We ran r2SCAN on hydrogen at the Σ5 (310)[001] symmetric tilt grain boundary in fcc rhodium (on a Rh site at a distance of 1.3 Å from the grain boundary plane, 1 solute atom per 0.91 nm² of boundary) (remark: this method missed its lab check; the solute relaxes over 1 Å off that site) and found that its solute trapping energy relative to an interstitial site in bulk Rh, negative if trapped is 0.79 eV.